Formula	Case	Functional	Remark	Quadrupole coupling C_Q of ¹¹⁵In [MHz]
InGaZnO<sub>4</sub> quenched into the amorphous state at 270 K ps⁻¹	In atom (bonded to 5 O; 3.65 Å from the defect) at interstitial H (charge -1; as a hydroxyl; nearest metals Ga at 2.5 Å, Zn at 2.6 Å, Ga at 2.6 Å, In at 2.8 Å and Ga at 3.0 Å)	HSE06 on r2SCAN geometries	such values missed their lab check, which had only other elements; a learned potential made the glass; metals trap two of the electrons, and in HSE06 such forms are almost never as stable as charge +1; includes a lasting rearrangement of the glass	182